* ZrCoCuZn (F4̄3m): rSCAN volume 14.5 A^3/atom
* Ta₃Mo₅ (Fmmm): HSEsol calculated band-gap energy 0.00 eV
* BaMgSi (P4/nmm): HISS density of electronic states g(E) within roughly 0.2 eV on either side of the Fermi level 0.066 states/eV per atom
* MoSi2-type Cr₂Al, +2% uniaxial strain along [100]: LDA volume 12.0 A^3/atom
* Ga₄AlN₄Sb (Imm2): WC density of electronic states g(E) within roughly 0.4 eV on either side of the Fermi level 0.133 states/eV per atom
* K₂PdSe₂ (Immm): r²SCAN lowest optical phonon frequency at Γ (imaginary shown as negative) 67.04 cm^-1
* CaMg₂Cu₃ (P4/mmm): r2SCAN+SOC density of electronic states g(E) within roughly 0.2 eV on either side of the Fermi level 0.385 states/eV per atom
* Na₂MgHgF₆ (R3): PET-MAD-S 1.6 (machine-learned potential) elastic stiffness c44 20.59 GPa, Hill-averaged Poisson ratio 0.351, aggregate compressional wave velocity VP 4.255 km/s, transverse acoustic velocity vT in polycrystalline form 2.039 km/s, Debye temperature from elastic wave velocities 288.4 K
* AgAuCuZn (Pmmm): LDA ΔHf -0.12 eV atom⁻¹
* Hg₄SSe₂Te (P2/m): r²SCAN lowest optical phonon frequency at Γ (imaginary shown as negative) -102.4 cm^-1
* Mn₈BC₃ (P422): PET-OMat-S (machine-learned potential) G_VRH 81.24 GPa, isotropic Young's modulus in the Voigt–Reuss–Hill (VRH) scheme 220.4 GPa, highest zone-center phonon frequency of the computed cell 579.2 cm^-1, Hill-averaged Poisson ratio 0.357, aggregate compressional wave velocity VP 6.840 km/s, transverse acoustic velocity vT in polycrystalline form 3.228 km/s
* Ti₃Pd (Cmcm): GGA-PBEsol density of electronic states g(E) within roughly 0.2 eV on either side of the Fermi level 1.330 states/eV per atom